Task: estimate the DFT-PBEsol result for AlAs<sub>6</sub>Ga<sub>6</sub>Sb in Cm, no. 8 (under 1 GPa).
Answer: a-axis lattice constant 13.42 angstrom, lattice constant b 4.052 angstrom, c 12.14 angstrom, density 5.141 g/cc, mean nearest-neighbour distance 2.462 angstrom and minimum distance from Al to its nearest neighbors 2.440 angstrom

Q: What does r2SCAN+D3(BJ) give for MoSeTe in P-6m2, no. 187?
A: The average volume per atom is 22.8 Å^3/atom.

Q: What does DFT-PBEsol give for a sheet of Ta2GeO2?
A: The mean density of states in a window of roughly ±0.2 eV centred on E<sub>F</sub> is 0.582 states/eV per atom.

Task: estimate the DFT-PBE result for NbO<sub>6</sub>Pb<sub>2</sub>Zr in P4/mmm, no. 123.
Answer: average volume per atom 14.2 Å^3/atom

Task: estimate the DFT (LDA) result for CrTaS2Se2 in P3m1 (remark: doubtful: it includes the strain energy of another functional's geometry).
Answer: formation enthalpy -0.81 eV per atom

Task: estimate the DFT-r2SCAN result for Os<sub>2</sub>Sc in P6<sub>3</sub>/mmc, no. 194 (ε_[1-100] = +0.5%, uniaxial) (remark: doubtful: the k-mesh, or the interpolation on it, may be too coarse).
Answer: E(ε) − E(0) 0.300 meV per atom and stress along the uniaxial loading direction (positive for tension) 0.918 GPa

Q: What does r2SCAN+rVV10 give for Hf<sub>3</sub>SSe<sub>5</sub> in P3m1, no. 156 (under 4 GPa)?
A: The average volume per atom is 22.6 Å^3/atom.

Task: estimate the DFT-PBEsol result for HfO<sub>6</sub>SiTa in Imm2, no. 44.
Answer: mean density of states in a window of roughly ±0.2 eV centred on E<sub>F</sub> 0.115 states/eV per atom

Q: What does DFT-PBEsol give for BaZn2 in Imma?
A: The mean density of states in a window of roughly ±0.2 eV centred on E<sub>F</sub> is 0.677 states/eV per atom.

Q: What does DFT-r2SCAN give for CaGa2 in P63/mmc (+1% biaxial strain in the (0001) plane)?
A: The mean density of states in a window of roughly ±0.2 eV centred on E<sub>F</sub> is 0.094 states/eV per atom, the E(ε) − E(0) is 1.871 meV per atom and the average of the two in-plane principal stresses (tension taken as positive) is 1.369 GPa.

Task: estimate the PET-OMat-S (machine-learned potential) result for PbSSeSn in Pmm2, no. 25 (ε_[001] = -4.5%, uniaxial).
Answer: average volume per atom 27.7 Å^3/atom

Q: What does GLLB-SC give for ordered Cd<sub>0.5</sub>Zn<sub>0.5</sub>Te in P3m1, no. 156 (+1.6% strain along [1-100], no Poisson relaxation)?
A: The hole eff. mass (directional harmonic avg.) is 0.238 m_0.